Calculated properties

The (110) face of Ti3Rh2Pd intermetallic [P4/mmm, No. 123] (thickness t = 8.2 Å) was studied in r2SCAN+rVV10, where its surface energy γ equals 2.2 J/m^2.

Within r2SCAN0, the sodium silver titanium selenide NaAg3TiSe4 [P-43m, No. 215] is found to have a calculated largest gap near E_F of 3.074 eV and a calculated energy gap between occupied and unoccupied states of 3.074 eV.

The (110) face of MnFeAl2 intermetallic [Fm-3m, No. 225] (thickness t = 6.1 Å) was studied in PBEsol, where its density of states N(E) averaged over approximately E_F ± 0.2 eV equals 0.863 states/eV per atom, its spin polarization near the Fermi level equals -50.20 % and its largest local magnetic moment (spin contribution) equals 2.944 Bohr magnetons.

Within WC, Co-site Ni (Ni(Co)) in cobalt platinum fluoride CoPtF6 [R-3, No. 148] (site fraction 1/4) is found to have a net spin magnetization integrated over the cell of 11 Bohr magnetons and a largest local magnetic moment (spin contribution) of 2.658 Bohr magnetons.

Within r2SCAN+D3(BJ), F-site O (O(F)) in PtS4F [P-1, No. 2] (site fraction 1/4) is found to have a calculated energy gap between occupied and unoccupied states of 0.000 eV.

A neutral V vacancy in SrBiVO5 [P-1] (32-atom cell, from the pure elements) was studied in r2SCAN (remark: doubtful: two programs disagree under PBEsol), where its E_f equals 12.2 eV.

Within HSE06, P-site Se (Se(P)) (site 1 of 4) in ordered InP0.5As0.5 [Cm, No. 8] (site fraction 1/8) is found to have a calculated largest gap near E_F of 0.579 eV and a calculated energy gap between occupied and unoccupied states of 0.000 eV.

Within TM, HfCoPt2 intermetallic [P4/mmm, No. 123] is found to have a density of states N(E) averaged over approximately E_F ± 0.4 eV of 0.390 states/eV per atom, a spin polarization near the Fermi level of -69.81 % and a largest local magnetic moment (spin contribution) of 0.999 Bohr magnetons.

The (010) face of calcium iridium boride CaIr2B2 [Fddd, No. 70] (thickness t = 6.9 Å) was studied in vdW-DF-cx, where its density of states N(E) averaged over approximately E_F ± 0.2 eV equals 0.390 states/eV per atom.

Within LDA, a (100)-oriented film of indium aluminum oxide InAlO3 (thickness: approx. 10 Å, indexing: ordered cell, substitution: Se for outermost O) is found to have an ionization energy of 5.9 eV.

Within r2SCAN, the (110) face of Sc4TiIn5 intermetallic [P4/mmm, No. 123] (thickness t = 8.8 Å) (remark: doubtful: two programs disagree under PBEsol) is found to have a density of states N(E) averaged over approximately E_F ± 0.2 eV of 0.667 states/eV per atom and a largest local magnetic moment (spin contribution) of 1.198 Bohr magnetons.

The (101) face of vanadium gallium carbide V6Ga2C [I4/mmm, No. 139] (thickness t = 4.4 Å) was studied in PBEsol, where its work function φ equals 4.2 eV.